Compound & Case & Theory & Remark & Result \\
\hline
SiO$_2$(101) (α-cristobalite, 4.9 single silanols/nm²) & band of the Si-O stretch of OH bonded to Si (mixed with the bend of OH bonded to Si; motion of the slab's own bonds; the lower in wavenumber of 2 such; one mode per cell) at the reacting site after the step O-H* + Hf(MeCp)2Me(OMe) → O-Hf(MeCp)2Me* + MeOH, 1.6 nm² cell & DFT (PBEsol) & not checked against measurements; the product may have lower forms; rough, from few k-points & total in-plane IR intensity per cell (both components added) 82 km/mol \\
otherwise H-covered Si(110) & band of the bend of SiH bonded to three Si (4 modes per cell) at the reacting site after the step AsH3(g) → AsH2* + H* (at two bonded surface atoms (bare Ge and bare Ge)), 1.3 nm² cell & DFT (PBEsol) & not checked against measurements; the product may have lower forms & infrared intensity I$_⊥$ (per cell, field perpendicular to the surface plane) 1.3 km/mol \\
β-Si$_3$N$_4$(0001) (NH$_2$: 6.0 nm⁻², NH: 6.0 nm⁻²) & band of the Si-N stretch of NH2 bonded to Si (2 modes per cell) at the reacting site before the step N-H* + SiMe3Cl → N-SiMe3* + HCl, 1.5 nm² cell & DFT (PBEsol) & not checked against measurements; rough, from few k-points & total in-plane IR intensity per cell (both components added) 190 km/mol \\
bare Ru(0001) surface & band of the antisymmetric deformation of CH3 bonded to N (mixed with the umbrella of CH3 bonded to N; the higher in wavenumber of 2 such; 15 modes per cell) at the reacting site after the step Ti(NMe2)4 → Ti(NMe2)3* + NMe2*, 1.0 nm² cell & rev-vdW-DF2 & not checked against measurements; the product may have lower forms & infrared intensity I$_⊥$ (per cell, field perpendicular to the surface plane) 9.2 km/mol \\